Calculations on the band of the bend of SiH bonded to three C (mixed with the Si-C stretch of C bonded to four Si; the highest in wavenumber of 3 such; one mode per cell) at the reacting site after the step SiH4(g) → SiH3* + H* (at two bonded surface atoms (bare Si and bare C)) on otherwise hydrogen-terminated 4H-SiC(112̄0) surface (1.1 nm² cell) with DFT-PBEsol (remark: not checked against measurements; the product may have lower forms; rough, from few k-points) yield a total in-plane IR intensity per cell (both components added) of 43 km/mol.
With DFT-PBEsol, we obtain for the band of the bend of OH bonded to Ga and In (the higher in wavenumber of 2 such; one mode per cell) at the reacting site after the step O-AlCl2* + H2O → O-AlCl(OH)* + HCl (earlier: AlCl3 monomer binds at O-H and loses Cl as HCl) on amorphous InGaZnO₄ surface with 6.9 OH groups per nm² (1.2 nm² cell) (remark: not checked against measurements; one small patch, and a learned potential made the glass; the product may have lower forms; rough, from few k-points) a total in-plane IR intensity per cell (both components added) of 110 km/mol.
Calculations on the band of the wag of CH2 bonded to two C (one mode per cell) at the reacting site after the step O-H* + O-Si(nPr)Cl2* → (O)2Si(nPr)Cl* + HCl (earlier: Si(nPr)Cl3 binds at O-H and loses Cl as HCl) on amorphous SiO2 with 4.1 OH per nm² (1.5 nm² cell) with rev-vdW-DF2 (remark: not checked against measurements; one small patch, and a learned potential made the glass; the product may have lower forms) yield an integrated IR absorption intensity per cell, polarised along the surface normal of 1.2 km/mol.
Calculations on the band of the Si-B stretch of BH2 bonded to Si and Sn (one mode per cell) at the reacting site after the step BH3(g) → BH2* + H* (at the two atoms of one dimer (bare Si and bare Sn)) on (2×1) reconstruction of clean Si(001) (2.4 nm² cell) with DFT-PBEsol (remark: not checked against measurements; the product may have lower forms) yield an integrated IR absorption intensity per cell, polarised along the surface normal of 0.5 km/mol.
Calculations on the band of the bend of OH bonded to two Al (the 2nd highest in wavenumber of 3 such; one mode per cell) at the reacting site before the step Ru(dmbd)(CO)3 → Ru(dmbd)(CO)2* + CO (dmbd = 2,3-dimethylbutadiene) on hydroxylated α-Al₂O₃(0001) (15.3 bridging OH/nm²) (1.4 nm² cell) with rev-vdW-DF2 (remark: not checked against measurements; less sure, as it couples to atoms that were held) yield an integrated IR absorption intensity per cell, polarised along the surface normal of 0.0 km/mol.
Calculations on the band of the symmetric C-H stretch of CH3 bonded to Si (one mode per cell) at the reacting site after the step SiHMe3 → SiMe3* + H* on adsorbate-free Mo(110) (1.1 nm² cell) with rev-vdW-DF2 (remark: not checked against measurements; the product may have lower forms) yield an integrated IR absorption intensity per cell, polarised along the surface normal of 9.9 km/mol.
Calculations on the band of the in-plane vibration of H bonded to three W (the lower in wavenumber of 2 such; 2 modes per cell) at the reacting site after the step H2 → H* + H* (H2 dissociates at a bond to H) on adsorbate-free W(110) (1.1 nm² cell) with DFT-PBEsol (remark: not checked against measurements; the product may have lower forms) yield an integrated IR absorption intensity per cell, polarised along the surface normal of 0.0 km/mol.
With DFT-PBEsol, we obtain for the band of the rock of CH3 bonded to N (mixed with the antisymmetric deformation of CH3 bonded to N; the highest in wavenumber of 3 such; 2 modes per cell) at the reacting site before the step N-Hf(NH2)(NMe2)2* + NH3 → N-Hf(NH2)2(NMe2)* + HNMe2 (earlier: Hf(NMe2)4 binds at N-H and loses NMe2 as HNMe2, then NH3 replaces the grafted group's NMe2 with NH2, releasing HNMe2) on β-Si₃N₄(0001) (NH₂: 6.0 nm⁻², NH: 6.0 nm⁻²) (1.5 nm² cell) (remark: not checked against measurements; rough, from few k-points) a total in-plane IR intensity per cell (both components added) of 78 km/mol.
With rev-vdW-DF2, we obtain for the band of the scissor of CH2 bonded to C and N (mixed with the antisymmetric deformation of CH3 bonded to C; 2 modes per cell) at the reacting site after the step Si-H* + Hf(NEtMe)4 → Si-Hf(NEtMe)3* + HNEtMe on H:Si₀.₅Ge₀.₅(100)-2×1 with both atoms of every dimer singly H-terminated (1.2 nm² cell) (remark: not checked against measurements; one random arrangement of the alloy; the product may have lower forms) an integrated IR absorption intensity per cell, polarised along the surface normal of 0.4 km/mol.
Calculations on the band of the bend of NH bonded to three Al (the lower in wavenumber of 2 such; 3 modes per cell) at the reacting site before the step O-H* + MoO2Cl2 → O-MoO2Cl* + HCl on AlN(101̄0) passivated with one OH group on every outermost Al and one H atom on every outermost N (0.9 nm² cell) with DFT-PBEsol (remark: not checked against measurements) yield an integrated IR absorption intensity per cell, polarised along the surface normal of 3.7 km/mol.
With rev-vdW-DF2, we obtain for the band of the rock of CH2 bonded to C and Rh (one mode per cell) at the reacting site after the step ZnEt2 → ZnEt* + Et* on adsorbate-free Rh(111) (1.0 nm² cell) (remark: not checked against measurements; the product may have lower forms) an integrated IR absorption intensity per cell, polarised along the surface normal of 0.0 km/mol.
With DFT-PBEsol, we obtain for the band of the Hf-O stretch of OH bonded to Hf (one mode per cell) at the reacting site before the step O-H* + Si2Cl6 → O-Si(SiCl3)Cl2* + HCl (SiCl3 = trichlorosilyl) on OH-covered monoclinic HfO₂(1̄11) (2.3 terminal OH nm⁻², 2.3 bridging OH nm⁻²) (1.3 nm² cell) (remark: not checked against measurements; less sure, as it couples to atoms that were held) an integrated IR absorption intensity per cell, polarised along the surface normal of 22 km/mol.
With rev-vdW-DF2, we obtain for the band of the antisymmetric C-H stretch of CH3 bonded to N (the higher in wavenumber of 2 such; 9 modes per cell) at the reacting site after the step Ti(NMe2)4 → Ti(NMe2)3* + NMe2* on Ru(0001), with a quarter layer of O in hcp hollows (2×2) (1.0 nm² cell) (remark: not checked against measurements; the product may have lower forms) an integrated IR absorption intensity per cell, polarised along the surface normal of 14 km/mol.
With DFT-PBEsol, we obtain for the band of the antisymmetric deformation of CH3 bonded to Si (mixed with the umbrella of CH3 bonded to N; 7 modes per cell) at the reacting site before the step SiMe3* → SiMe2* + Me* (earlier: SiMe3(NMe2) dissociates at its bond to NMe2) on bare Al(111) (1.1 nm² cell) (remark: not checked against measurements) an integrated IR absorption intensity per cell, polarised along the surface normal of 2.0 km/mol.